Within PBEsol, the band of the Hf-O stretch of OH bonded to Hf (mixed with the bend of OH bonded to Hf; the 2nd highest in wavenumber of 3 such; one mode per cell) at the reacting site before the step Hf-O-H* + GaMe3 → Hf-O-GaMe2* + CH4 (earlier: HfCl4 binds at O-H and loses Cl as HCl, then H2O replaces the grafted group's Cl with OH, releasing HCl (three times)) on α-cristobalite SiO2(101) surface with 4.9 single silanol groups per nm² (1.6 nm² cell) is found to have an average length of the stretching bonds of 1.993 Å.